DFT results

Formula  Case  Theory  Remark  Result
non-crystalline In–Ga–Zn oxide with [In]:[Ga]:[Zn] = 1:2:1  Ga atom (bonded to 5 O; 3.72 Å from the defect) at an O vacancy holding one H (charge -1; as H on metal; the missing O was bonded to 2 Ga and 1 Zn; nearest metals Ga at 1.4 Å, Ga at 2.1 Å, Zn at 2.6 Å, Ga at 2.9 Å and Ga at 3.1 Å)  HSE06 on r²SCAN geometries  such values missed their lab check; a learned potential made the glass; it may ionize in a larger cell; metals trap two of the electrons, and in HSE06 such forms are almost never as stable as charge +1; the sign means little, as η is near 1  quadrupole coupling C_Q of ⁷¹Ga -8.6 MHz
amorphous In-Ga-Zn oxide (In:Ga:Zn = 2:3:1)  Ga atom (bonded to 5 O; 3.67 Å from the defect) at interstitial H (charge -1; as H on metal; nearest metals In at 1.7 Å, In at 3.0 Å, Ga at 3.1 Å, Ga at 3.3 Å and Ga at 3.6 Å)  LAK on r²SCAN geometries  such values missed their lab check; a learned potential made the glass; usually not the lowest form at this charge; the sign means little, as η is near 1  quadrupole coupling C_Q of ⁷¹Ga 10.4 MHz
amorphous InGaO_x (In/Ga = 3/1)  Ga atom (bonded to 4 O; to 5 O without the defect; 2.29 Å from the defect) at an O vacancy (charge +2; the missing O was bonded to 2 In and 2 Ga; nearest metals Ga at 2.2 Å, Ga at 2.3 Å, In at 2.3 Å, In at 2.4 Å and Ga at 3.6 Å)  HSE06 on r²SCAN geometries  such values missed their lab check; a learned potential made the glass  quadrupole coupling C_Q of ⁷¹Ga 22.8 MHz
amorphous GaZnO_x (Ga/Zn = 5/1)  Ga atom (bonded to 4 O; 3.74 Å from the defect) at an O vacancy (charge 0; the missing O was bonded to 3 Ga and 1 Zn; nearest metals Ga at 1.4 Å, Ga at 1.8 Å, Zn at 2.6 Å, Ga at 2.8 Å and Ga at 3.5 Å)  LAK on r²SCAN geometries  such values missed their lab check; a learned potential made the glass; includes a lasting rearrangement of the glass  quadrupole coupling C_Q of ⁷¹Ga -22.1 MHz
amorphous Ga₂O₃  Ga atom (bonded to 4 O; to 5 O without the defect; 3.41 Å from the defect) at interstitial H (charge -1; as H on metal; nearest metals Ga at 1.6 Å, Ga at 1.9 Å, Ga at 2.9 Å, Ga at 3.0 Å and Ga at 3.4 Å)  LAK on r²SCAN geometries  such values missed their lab check; a learned potential made the glass; usually not the lowest form at this charge; includes a lasting rearrangement of the glass  quadrupole coupling C_Q of ⁷¹Ga 17.0 MHz
amorphous InGaO_x (In/Ga = 1/2)  Ga atom (bonded to 4 O; 2.89 Å from the defect) at an O vacancy holding one H (charge -1; as H on metal; the missing O was bonded to 2 In and 1 Ga; nearest metals In at 1.6 Å, Ga at 1.8 Å, In at 2.5 Å, Ga at 3.1 Å and Ga at 3.3 Å)  HSE06 on r²SCAN geometries  such values missed their lab check; a learned potential made the glass; metals trap two of the electrons, and in HSE06 such forms are almost never as stable as charge +1  quadrupole coupling C_Q of ⁷¹Ga -15.8 MHz
amorphous In-Ga-Zn oxide (In:Ga:Zn = 1:3:2)  Ga atom (bonded to 4 O; 3.39 Å from the defect) at an O vacancy with one H 3.8 Å away (charge -1; as H on metal; the missing O was bonded to 3 Ga; the metals nearest to the vacant site are Ga at 1.4 Å, In at 2.1 Å, Zn at 2.4 Å, Ga at 3.3 Å and Ga at 3.4 Å)  r²SCAN  such values missed their lab check; a learned potential made the glass; metals trap two of the electrons, and in HSE06 such forms are almost never as stable as charge +1  quadrupole coupling C_Q of ⁷¹Ga 17.6 MHz; field-gradient asymmetry η 0.16
non-crystalline In–Ga–Zn oxide with [In]:[Ga]:[Zn] = 2:1:1  Ga atom (with a share of the trapped electrons; neighbours O at 1.85, 1.85 and 1.99 Å; nearest metal Ga at 2.41 Å; 1.76 Å from the defect) at an O vacancy with one H 2.2 Å away (charge -1; as H on metal; the missing O was bonded to 1 In and 2 Ga; the metals nearest to the vacant site are Ga at 1.0 Å, Ga at 1.8 Å, In at 2.7 Å, In at 3.0 Å and Zn at 3.4 Å)  r²SCAN  such values missed their lab check; a learned potential made the glass; metals trap two of the electrons, and in HSE06 such forms are almost never as stable as charge +1  quadrupole coupling C_Q of ⁷¹Ga 25.4 MHz; field-gradient asymmetry η 0.30
non-crystalline In–Ga–Zn oxide with [In]:[Ga]:[Zn] = 1:4:1  Ga atom (bonded to 4 O; 3.47 Å from the defect) at interstitial H (charge -1; as a hydroxyl; nearest metals Ga at 2.4 Å, Zn at 2.4 Å, Ga at 2.5 Å, Ga at 2.5 Å and In at 2.8 Å)  HSE06 on r²SCAN geometries  such values missed their lab check; a learned potential made the glass; metals trap two of the electrons, and in HSE06 such forms are almost never as stable as charge +1  quadrupole coupling C_Q of ⁷¹Ga -19.1 MHz
non-crystalline In–Ga–Zn oxide with [In]:[Ga]:[Zn] = 2:1:3  Ga atom (bonded to 4 O; 3.82 Å from the defect) at an O vacancy holding one H (charge +1; as H on metal; the missing O was bonded to 1 In and 2 Zn; nearest metals Zn at 1.8 Å, In at 2.0 Å, Zn at 2.6 Å, Zn at 3.4 Å and Zn at 3.4 Å)  HSE06 on r²SCAN geometries  such values missed their lab check; a learned potential made the glass  quadrupole coupling C_Q of ⁷¹Ga -12.3 MHz
amorphous Ga-Zn oxide (Ga:Zn = 1:2)  Ga atom (bonded to 4 O; 3.00 Å from the defect) at interstitial H (charge +1; as a hydroxyl; nearest metals Zn at 2.2 Å, Ga at 2.5 Å, Zn at 2.5 Å, Zn at 2.9 Å and Ga at 3.0 Å)  LAK on r²SCAN geometries  such values missed their lab check; a learned potential made the glass  quadrupole coupling C_Q of ⁷¹Ga -12.2 MHz
amorphous GaZnO_x (Ga/Zn = 2/1)  Ga atom (bonded to 5 O; 2.46 Å from the defect) at interstitial H (charge +1; as a hydroxyl; nearest metals Ga at 2.3 Å, Ga at 2.5 Å, Ga at 2.5 Å, Ga at 2.7 Å and Zn at 2.8 Å)  HSE06 on r²SCAN geometries  such values missed their lab check; a learned potential made the glass; includes a lasting rearrangement of the glass  quadrupole coupling C_Q of ⁷¹Ga 14.4 MHz